DFT results

Calculations on tetragonal La<sub>4</sub>Ni<sub>3</sub>O<sub>10</sub> (lanthanum nickel oxide) in I4/mmm with r²SCAN (remark: the magnetic order is undecided) yield a maximum on-site magnetic moment of 1.27 μ_B, a saturation magnetisation μ_0M_s of 0.05 T, a spin polarization ratio at the Fermi energy (absolute value) of 24 % and a min(E<sub>non</sub>-FM) − E<sub>FM</sub> of -6 meV per magnetic atom.
Calculations on CaMn4O5 in C2/m with r2SCAN+U yield a maximum on-site magnetic moment of 4.24 μ_B, a saturation magnetisation μ_0M_s of 0.00 T and a min(E<sub>non</sub>-FM) − E<sub>FM</sub> of -48.6 meV per magnetic atom.
Calculations on NbF4 in I4/mmm with r2SCAN+rVV10 yield a maximum on-site magnetic moment of 0.41 μ_B, a saturation magnetisation μ_0M_s of 0.00 T and a min(E<sub>non</sub>-FM) − E<sub>FM</sub> of -96 meV per magnetic atom.
Calculations on SrIr2O6 in C2/m with r²SCAN yield a maximum on-site magnetic moment of 0.72 μ_B, a saturation magnetisation μ_0M_s of 0.00 T and a min(E<sub>non</sub>-FM) − E<sub>FM</sub> of -40 meV per magnetic atom.
Calculations on tetragonal FePd<sub>2</sub>Cu intermetallic in P4/mmm with r²SCAN yield a maximum on-site magnetic moment of 3.51 μ_B, a saturation magnetisation μ_0M_s of 0.00 T, a spin polarization ratio at the Fermi energy (absolute value) of 0.00 % and a min(E<sub>non</sub>-FM) − E<sub>FM</sub> of -56 meV per magnetic atom.
With r²SCAN, we obtain for tetragonal CoZn<sub>3</sub> intermetallic in I4/mmm (remark: the magnetic order is undecided) a maximum on-site magnetic moment of 1.36 μ_B, a saturation magnetisation μ_0M_s of 0.00 T, a spin polarization ratio at the Fermi energy (absolute value) of 0.00 % and a min(E<sub>non</sub>-FM) − E<sub>FM</sub> of -2.2 meV per magnetic atom.
With r2SCAN+rVV10, we obtain for rhombohedral LiIn<sub>2</sub>N<sub>2</sub> (lithium indium nitride) in R-3m a maximum on-site magnetic moment of 0.24 μ_B, a saturation magnetisation μ_0M_s of 0.00 T and a min(E<sub>non</sub>-FM) − E<sub>FM</sub> of -13.2 meV per magnetic atom.
With r2SCAN+U, we obtain for triclinic ordered La<sub>2</sub>NiHf<sub>0.5</sub>Ti<sub>0.5</sub>O<sub>6</sub> in P-1 a maximum on-site magnetic moment of 1.66 μ_B, a saturation magnetisation μ_0M_s of 0.00 T and a min(E<sub>non</sub>-FM) − E<sub>FM</sub> of -66 meV per magnetic atom.
With r2SCAN+U, we obtain for orthorhombic Sm<sub>2</sub>VO<sub>5</sub> (samarium vanadium oxide) in Pnma (remark: 4f moments left out) a maximum on-site magnetic moment of 0.72 μ_B, a saturation magnetisation μ_0M_s of 0.00 T and a min(E<sub>non</sub>-FM) − E<sub>FM</sub> of -4 meV per magnetic atom.
With r²SCAN, we obtain for tetragonal FeSnSb (iron tin antimonide) in P4/mbm a maximum on-site magnetic moment of 2.73 μ_B, a saturation magnetisation μ_0M_s of 0.48 T, a spin polarization ratio at the Fermi energy (absolute value) of 17 % and a min(E<sub>non</sub>-FM) − E<sub>FM</sub> of 48 meV per magnetic atom.
Calculations on cubic Li<sub>6</sub>CuH<sub>8</sub> (lithium copper hydride) in Fm-3m with r²SCAN yield a maximum on-site magnetic moment of 0.30 μ_B, a saturation magnetisation μ_0M_s of 0.00 T, a spin polarization ratio at the Fermi energy (absolute value) of 0.00 % and a min(E<sub>non</sub>-FM) − E<sub>FM</sub> of -24.8 meV per magnetic atom.
Calculations on hexagonal Fe<sub>3</sub>GaSn<sub>2</sub> intermetallic in P6/mmm with r²SCAN yield a maximum on-site magnetic moment of 2.47 μ_B, a saturation magnetisation μ_0M_s of 0.00 T, a spin polarization ratio at the Fermi energy (absolute value) of 0.00 % and a min(E<sub>non</sub>-FM) − E<sub>FM</sub> of -15 meV per magnetic atom.
Calculations on orthorhombic TiWO<sub>4</sub> (titanium tungsten oxide) in Cmmm with r2SCAN+U yield a maximum on-site magnetic moment of 0.87 μ_B, a saturation magnetisation μ_0M_s of 0.00 T and a min(E<sub>non</sub>-FM) − E<sub>FM</sub> of -88 meV per magnetic atom.
With r2SCANh, we obtain for cubic CdMnIn<sub>4</sub>O<sub>8</sub> (cadmium manganese indium oxide) in F-43m a maximum on-site magnetic moment of 4.17 μ_B, a saturation magnetisation μ_0M_s of 0.00 T and a min(E<sub>non</sub>-FM) − E<sub>FM</sub> of -1 meV per magnetic atom.
With r2SCAN+U, we obtain for orthorhombic Al<sub>2</sub>Ni<sub>2</sub>AgCs<sub>5</sub>O<sub>10</sub> in Fmm2 (remark: the magnetic order is undecided) a maximum on-site magnetic moment of 0.86 μ_B, a saturation magnetisation μ_0M_s of 0.05 T and a min(E<sub>non</sub>-FM) − E<sub>FM</sub> of -0.1 meV per magnetic atom.
With r2SCAN+U, we obtain for tetragonal VO<sub>2</sub> (vanadium oxide) in P4/nmm a maximum on-site magnetic moment of 0.70 μ_B, a saturation magnetisation μ_0M_s of 0.00 T and a min(E<sub>non</sub>-FM) − E<sub>FM</sub> of -25 meV per magnetic atom.